Calculated properties

With r2SCAN+U, we obtain for ordered Sr₁.₅Ca₀.₅MnO₄ (No. 99) a heat of formation of -2.74 eV atom⁻¹.
Calculations on ZrYTe₂ (No. 166) with r²SCAN yield a heat of formation of -1.08 eV atom⁻¹.
Calculations on NiThSi (No. 194) with r²SCAN yield a heat of formation of -0.82 eV atom⁻¹.
With r²SCAN, we obtain for VCu₄O₅ (No. 1) a heat of formation of -1.24 eV atom⁻¹.
With r²SCAN, we obtain for BaSrPb (Pnma) a heat of formation of -0.76 eV atom⁻¹.
Calculations on δ-Ga₂O₃ with HSEsol yield a heat of formation of -2.02 eV atom⁻¹. Experiment gives Ga2O3 (C2/m) a formation enthalpy of -1079 kJ/mol, or -2.237 eV/atom.
With r²SCAN, we obtain for La₇Sr₂₀O₂₆ (No. 225) a heat of formation of -2.89 eV atom⁻¹.
With r2SCAN+U, we obtain for CrAl₁₉O₃₀ (No. 1) a heat of formation of -3.34 eV atom⁻¹.
Calculations on MoSnLi₂O₆ (No. 146) with r2SCAN+U yield a heat of formation of -2.06 eV atom⁻¹.
With r²SCAN, we obtain for TaZrCN (No. 129) a heat of formation of -1.28 eV atom⁻¹.
With HSE, we obtain for SnZnRu₄WTi (No. 123) a heat of formation of -0.47 eV atom⁻¹.
Calculations on K2Hg2Cd4Te7 (P42nm) with HSE yield a heat of formation of -0.63 eV atom⁻¹.
With r²SCAN, we obtain for InHgSbTe (No. 156) a heat of formation of -0.23 eV atom⁻¹.
With r²SCAN, we obtain for ordered Ba₀.₂₅Sr₁.₇₅SiO₄ (No. 1) a heat of formation of -3.29 eV atom⁻¹.
Calculations on Zn₂MgO₃ (No. 156) with r²SCAN yield a heat of formation of -2.04 eV atom⁻¹.
With HSEsol, we obtain for Be₂CuBS₄ (No. 82) a heat of formation of -0.83 eV atom⁻¹.